Calculations on tribarium diantimonide (No. 164) with GGA-PBEsol (remark: without LO-TO splitting) yield a top zone-centre optical mode of 112 cm⁻¹.